Calculated properties

Q: What does r²SCAN give for the (113) face of Bi8Cu3Pr4 (P-4m2)?
A: The E_surf is 0.72 J m-2.

Task: estimate the r²SCAN result for the (11-20) face of Al3NiHf2 (R-3m) (spin polarization neglected).
Answer: E_surf 2.09 J m-2

Q: What does r2SCAN+rVV10 give for the (201) face of BiSbS3 (Pnma)?
A: The E_surf is 0.36 J m-2.

Q: What does GGA-PBEsol give for the (211) face of InHo (Pm-3m)?
A: The E_surf is 1.13 J m-2.

Task: estimate the r²SCAN result for the (001) face of W3Ta2 (P4/nmm).
Answer: E_surf 3.04 J m-2

Q: What does r²SCAN give for the (131) surface of In5Pb (Cmmm)?
A: The E_surf is 0.34 J m-2.

Q: What does r2SCAN+rVV10 give for the (210) surface of B2 HfRu (Pm-3m)?
A: The E_surf is 3.11 J m-2.

Task: estimate the r²SCAN result for the (001) face of Pt3Ni2 (I4/mmm).
Answer: E_surf 1.79 J m-2

Task: estimate the r²SCAN result for the (001) face of scheelite-type WBaO4 (I41/a).
Answer: E_surf 0.44 J m-2

Q: What does r²SCAN give for the (100) face of Li2TeS3 (P21/c)?
A: The E_surf is 0.16 J m-2.

Task: estimate the r²SCAN result for the (103) surface of BaMg6Si2 (P4/mmm).
Answer: E_surf 0.77 J m-2

Task: estimate the GGA-PBEsol result for the (110) face of perovskite Ni3MgC (spin polarization neglected).
Answer: E_surf 2.20 J m-2

Task: estimate the r²SCAN result for the (210) face of Fe4NbMg (F-43m).
Answer: E_surf 2.34 J m-2

Q: What does r²SCAN give for the (10-10) surface of Li2CaAu3 (P63/mmc)?
A: The E_surf is 0.79 J m-2.

Task: estimate the r2SCAN+rVV10 result for the (011) surface of CuHg2Te3 (Imm2).
Answer: E_surf 0.35 J m-2

Q: What does r2SCAN+rVV10 give for the (101) face of U2C2Se (C2/c)?
A: The E_surf is 1.14 J m-2.

Task: estimate the r2SCAN+rVV10 result for the (001) face of Bi3Pd2Ca3 (Cmcm).
Answer: E_surf 0.77 J m-2

Q: What does r²SCAN give for the (221) face of L12 Ni3Si (spin polarization neglected)?
A: The E_surf is 2.41 J m-2.

Q: What does r²SCAN give for the (221) face of InNi2Zr2 (P4/mbm) (spin polarization neglected)?
A: The E_surf is 1.89 J m-2.

Task: estimate the r2SCAN+rVV10 result for the (116) face of chalcopyrite CdGeP2 (I-42d).
Answer: E_surf 0.92 J m-2

Task: estimate the r²SCAN result for the (100) face of PtCs2As2 (Cmcm).
Answer: E_surf 0.32 J m-2

Q: What does r²SCAN give for the (131) face of Al2MgO4 (Cmcm)?
A: The E_surf is 1.54 J m-2.
As measured, Al2MgO4 (spinel, Fd-3m) has a mean surface energy of 1.8 J/m² (surface enthalpy, average over faces, derived indirectly, oxide melt solution calorimetry).

Q: What does r²SCAN give for the (10-10) surface of Zr2SnN (P63/mmc)?
A: The E_surf is 1.27 J m-2.

Q: What does r2SCAN+rVV10 give for the (001) face of ThTl2Te3 (C2/m) (remark: may be polar)?
A: The E_surf is 0.62 J m-2.

Q: What does r²SCAN give for the (211) face of AlAgMg2 (Fm-3m)?
A: The E_surf is 0.83 J m-2.

Task: estimate the r²SCAN result for the (0001) surface of Mn2Fe3Ge (P63/mmc).
Answer: E_surf 1.98 J m-2

Task: estimate the r²SCAN result for the (112) face of Ni2Co2MgY (Imm2).
Answer: E_surf 1.87 J m-2

Task: estimate the r2SCAN+rVV10 result for the (30-1) face of Sn2Zn2SbAs3 (C2).
Answer: E_surf 0.77 J m-2

Task: estimate the r2SCAN+rVV10 result for the (10-11) face of boron subarsenide (B6As).
Answer: E_surf 2.44 J m-2

Task: estimate the r2SCAN+rVV10 result for the (11-23) face of Hf3N (R-3c).
Answer: E_surf 2.32 J m-2

Q: What does r²SCAN give for the (100) face of Al2MnSi (P42/mnm) (spin polarization neglected)?
A: The E_surf is 2.05 J m-2.

Q: What does r²SCAN give for the (10-10) face of AuCu2 (P-3m1)?
A: The E_surf is 1.06 J m-2.